First-principles data

DFT-r2SCAN gives H_i in low-density a-InGaZnO<sub>4</sub> (ρ = 4.75 g/cm³) (in charge state -1, bonded as H–O(Zn)2(In) with O–Zn 1.94, 2.13 Å and O–In 2.17 Å, next O 2.45 Å from H) (remark: a learned potential made the glass; this method's wavenumbers just missed their lab check) a harmonic O-H stretch wavenumber of 3648 cm-1, a O-H bond length of 0.972 Å and a Bader charge of H of 0.60 e.